Task: estimate the r2SCAN+rVV10 result for orthorhombic FrZnI3 in Cmc2_1.
Answer: root-mean-square displacement of Fr along one axis at 298 K 0.206 Å, root-mean-square displacement of Zn along one axis at 298 K 0.163 Å and root-mean-square displacement of I along one axis at 298 K 0.183 Å

Task: estimate the r2SCAN meta-GGA result for clinohedrite (CaZnSiO4·H2O).
Answer: root-mean-square displacement of Ca along one axis at 298 K 0.083 Å, root-mean-square displacement of Zn along one axis at 298 K 0.084 Å, root-mean-square displacement of H along one axis at 298 K 0.147 Å, root-mean-square displacement of Si along one axis at 298 K 0.070 Å and root-mean-square displacement of O along one axis at 298 K 0.094 Å

Q: What does r2SCAN meta-GGA give for ZnRhF6 in R-3?
A: The root-mean-square displacement of Zn along one axis at 298 K is 0.099 Å, the root-mean-square displacement of Rh along one axis at 298 K is 0.081 Å and the root-mean-square displacement of F along one axis at 298 K is 0.117 Å.

Task: estimate the r2SCAN+U result for monoclinic TaVO4 in P2_1/c.
Answer: root-mean-square displacement of Ta along one axis at 298 K 0.060 Å, root-mean-square displacement of V along one axis at 298 K 0.061 Å and root-mean-square displacement of O along one axis at 298 K 0.072 Å